Q: What does PBEsol give for Co3ISn2N (R3m)?
A: The heat of formation is 0.04 eV/atom.

Q: What does PBEsol give for SnZrO3 (P4mm, tetragonal)?
A: The heat of formation is -2.47 eV/atom.

Task: estimate the r2SCAN result for CeYIr6B4 (P6/mmm, hexagonal) (remark: doubtful: it includes the strain energy of another functional's geometry).
Answer: heat of formation -0.74 eV/atom

Q: What does PBE+D3(BJ) give for MoTiS2Se2 (P3m1, trigonal)?
A: The heat of formation is -0.98 eV/atom.

Q: What does PBEsol give for YVO3 (Imma, orthorhombic)?
A: The heat of formation is -2.95 eV/atom.

Q: What does LDA give for a two-dimensional crystal of BiSbSeTe2?
A: The heat of formation is -0.17 eV/atom.

Task: estimate the LDA result for TaWO5 (Pmma, orthorhombic) (remark: doubtful: it includes the strain energy of another functional's geometry).
Answer: heat of formation -2.66 eV/atom

Task: estimate the PBEsol result for Li2F3 (R-3c, rhombohedral).
Answer: heat of formation -2.19 eV/atom